DFT results

compound & symmetry & functional & bulk modulus K [GPa] \\
\hline
Sc2O2Se & Immm & MACE-MPA-0 (machine-learned potential) & 90 \\